1. tetragonal CsAuI3 perovskite (101) surface [No. 139], terminated by a half-occupied layer of Cs over I, from the bulk band edges: HSE06 hybrid DFT VBM depth below vacuum 5.71 eV
2. CaAs2O6 [P-31m], Si on As's site: r²SCAN with HSE06 band edges (remark: further charges may be stable) E_ZPL (electron capture, initial charge 0) 3.79 eV, Franck–Condon shift for electron capture at charge 0 1.31 eV, mean phonon energy ħω for electron capture at q = 0 67 meV, lower bound on the HR factor for electron capture at charge 0 19.5, classical NMP barrier (e⁻ capture, initial charge state 0) 1.17 eV, luminescence peak if a centre of charge 0 captures an electron radiatively 2.48 eV